Calculated properties

According to ωB97M-V//ωB97X-D3(BJ), gaseous GeMe(OH) (name: hydroxo(methyl)germanium) (remark: not checked against measurements) has an IP_vert of 8.76 eV, a first adiabatic ionization energy of 8.44 eV, an electron affinity at the fixed neutral geometry of 0.06 eV, an adiabatic electron affinity E_ea of 0.23 eV and an anion VDE of 0.31 eV.
According to ωB97M-V//ωB97X-D3(BJ), gaseous WS3 (name: tungsten trisulfide) (remark: not checked against measurements) has an IP_vert of 8.93 eV, a first adiabatic ionization energy of 8.79 eV, an electron affinity at the fixed neutral geometry of 3.39 eV and an adiabatic electron affinity E_ea of 3.81 eV.
According to PBE0-D3(BJ)//ωB97X-D3(BJ), gaseous GaF2(NH2) (name: amidodifluorogallium) has an IP_vert of 10.81 eV.
At the CCSD(T)//ωB97X-D3(BJ) level, gaseous CI3 (name: triiodomethyl radical) (remark: not checked against measurements) shows an IP_vert of 7.42 eV, an electron affinity at the fixed neutral geometry of 1.36 eV, an adiabatic electron affinity E_ea of 2.46 eV and an anion VDE of 3.12 eV.
According to CCSD(T)//ωB97X-D3(BJ), gaseous ReO2(OH) (name: hydroxodioxorhenium) (remark: not checked against measurements) has an IP_vert of 9.59 eV, a first adiabatic ionization energy of 9.47 eV, an electron affinity at the fixed neutral geometry of 1.10 eV, an adiabatic electron affinity E_ea of 1.79 eV and an anion VDE of 2.31 eV.
According to r2SCAN-D4//ωB97X-D3(BJ), gaseous POCl2 (name: dichlorooxophosphorus) (remark: not checked against measurements) has an IP_vert of 10.09 eV, a first adiabatic ionization energy of 8.98 eV, an electron affinity at the fixed neutral geometry of 2.39 eV, an adiabatic electron affinity E_ea of 3.46 eV and an anion VDE of 4.10 eV.
At the r2SCAN-D4//ωB97X-D3(BJ) level, gaseous Ru(iPrCp)2 (name: bis(isopropylcyclopentadienyl)ruthenium) (remark: an electronic state is unsure) shows an IP_vert of 6.95 eV.
According to B2GP-PLYP-D3(BJ)//ωB97X-D3(BJ), gaseous Fe(dmbd)(CO)2 (name: dicarbonyl(2,3-dimethylbutadiene)iron) (remark: not checked against measurements; a ground state's spin is unsure; spin-contaminated) has an IP_vert of 7.50 eV, a first adiabatic ionization energy of 6.11 eV, an electron affinity at the fixed neutral geometry of 0.80 eV and an adiabatic electron affinity E_ea of 1.96 eV.